Computed values

- La3Sc4Ga4 (Immm): r²SCAN (remark: metallic, and in good metals electrons carry most of the heat) Pugh's ratio B/G 2.09, longitudinal wave speed c_L 4.27 km s⁻¹, shear wave velocity 2.31 km s⁻¹, average elastic wave velocity v_m 2.58 km s⁻¹, Debye temperature 262 K, κ_ph,min 0.57 W/mK
- Sr2Cu5Zn4 (Fmmm): r²SCAN (remark: metallic, and in good metals electrons carry most of the heat) Pugh's ratio B/G 2.45, longitudinal wave speed c_L 4.08 km s⁻¹, shear wave velocity 2.10 km s⁻¹, average elastic wave velocity v_m 2.35 km s⁻¹, Debye temperature 267 K, κ_ph,min 0.67 W/mK
- BaHfV2O8 (P-3m1): r²SCAN Pugh's ratio B/G 2.29, longitudinal wave speed c_L 4.98 km s⁻¹, shear wave velocity 2.62 km s⁻¹, average elastic wave velocity v_m 2.93 km s⁻¹, Debye temperature 342 K, κ_ph,min 0.87 W/mK
- Y4Ag2ZnAl (R-3m): r²SCAN (remark: metallic, and in good metals electrons carry most of the heat) Pugh's ratio B/G 2.29, longitudinal wave speed c_L 4.33 km s⁻¹, shear wave velocity 2.27 km s⁻¹, average elastic wave velocity v_m 2.54 km s⁻¹, Debye temperature 264 K, κ_ph,min 0.60 W/mK
- ThOTe (P4/nmm): r²SCAN Pugh's ratio B/G 1.21, longitudinal wave speed c_L 2.94 km s⁻¹, shear wave velocity 1.84 km s⁻¹, average elastic wave velocity v_m 2.03 km s⁻¹, Debye temperature 209 K, κ_ph,min 0.44 W/mK
- Ba2MgSn6 (P-3m1): r²SCAN (remark: metallic, and in good metals electrons carry most of the heat) Pugh's ratio B/G 2.14, longitudinal wave speed c_L 3.27 km s⁻¹, shear wave velocity 1.76 km s⁻¹, average elastic wave velocity v_m 1.96 km s⁻¹, Debye temperature 187 K, κ_ph,min 0.39 W/mK
- Sc2AgGa3 (Pmm2): r²SCAN (remark: metallic, and in good metals electrons carry most of the heat) Pugh's ratio B/G 1.64, longitudinal wave speed c_L 5.16 km s⁻¹, shear wave velocity 2.99 km s⁻¹, average elastic wave velocity v_m 3.32 km s⁻¹, Debye temperature 377 K, κ_ph,min 0.90 W/mK
- Y6PtAs2S3 (C2/m): r²SCAN (remark: metallic, and in good metals electrons carry most of the heat) Pugh's ratio B/G 1.73, longitudinal wave speed c_L 5.04 km s⁻¹, shear wave velocity 2.88 km s⁻¹, average elastic wave velocity v_m 3.20 km s⁻¹, Debye temperature 335 K, κ_ph,min 0.74 W/mK
- TlYTe2 (R-3m): r²SCAN+rVV10 Pugh's ratio B/G 1.65, longitudinal wave speed c_L 3.13 km s⁻¹, shear wave velocity 1.81 km s⁻¹, average elastic wave velocity v_m 2.01 km s⁻¹, Debye temperature 184 K, κ_ph,min 0.36 W/mK
- Hf5MoSi4 (P4/m): r²SCAN (remark: metallic, and in good metals electrons carry most of the heat) Pugh's ratio B/G 1.45, longitudinal wave speed c_L 5.47 km s⁻¹, shear wave velocity 3.28 km s⁻¹, average elastic wave velocity v_m 3.63 km s⁻¹, Debye temperature 418 K, κ_ph,min 1.0 W/mK
- Y2SnS4 (Fd-3m): r²SCAN+rVV10 Pugh's ratio B/G 8.82, longitudinal wave speed c_L 4.26 km s⁻¹, shear wave velocity 1.34 km s⁻¹, average elastic wave velocity v_m 1.52 km s⁻¹, Debye temperature 151 K, κ_ph,min 0.43 W/mK
- KMgBO3 (P213): r²SCAN Pugh's ratio B/G 2.38, longitudinal wave speed c_L 6.14 km s⁻¹, shear wave velocity 3.19 km s⁻¹, average elastic wave velocity v_m 3.57 km s⁻¹, Debye temperature 449 K, κ_ph,min 1.2 W/mK
- La2Si3O9 (P63/m): r²SCAN Pugh's ratio B/G 1.87, longitudinal wave speed c_L 4.96 km s⁻¹, shear wave velocity 2.77 km s⁻¹, average elastic wave velocity v_m 3.09 km s⁻¹, Debye temperature 377 K, κ_ph,min 0.98 W/mK
- Sc3Zr3NiTe2 (P-62m): r²SCAN (remark: metallic, and in good metals electrons carry most of the heat) Pugh's ratio B/G 1.89, longitudinal wave speed c_L 5.00 km s⁻¹, shear wave velocity 2.79 km s⁻¹, average elastic wave velocity v_m 3.10 km s⁻¹, Debye temperature 331 K, κ_ph,min 0.76 W/mK
- Ta2Te3S (P-1): r²SCAN+rVV10 (remark: metallic, and in good metals electrons carry most of the heat) Pugh's ratio B/G 1.70, longitudinal wave speed c_L 2.89 km s⁻¹, shear wave velocity 1.66 km s⁻¹, average elastic wave velocity v_m 1.84 km s⁻¹, Debye temperature 186 K, κ_ph,min 0.40 W/mK
- BaNiN3 (C2/m): r²SCAN Pugh's ratio B/G 3.05, longitudinal wave speed c_L 3.58 km s⁻¹, shear wave velocity 1.71 km s⁻¹, average elastic wave velocity v_m 1.92 km s⁻¹, Debye temperature 214 K, κ_ph,min 0.54 W/mK